Simulation summary

## PdAsSe in P213, (110) surface, 4.3 Å film
WC results
electron affinity: 4.85 eV

## rhombohedral BrMg₂P in R3m, (11-20) surface plane, 16.9 Å thin film
LDA results
electron affinity: 4.56 eV

## CsCl-type BrCs in Pm-3m, (110) surface plane, 12.0 Å thin film
PBE results
electron affinity: 1.21 eV

## zinc-blende SiSn, (110) surface plane, 4.3 Å film with H-terminated surfaces
PBEsol results
electron affinity: 3.15 eV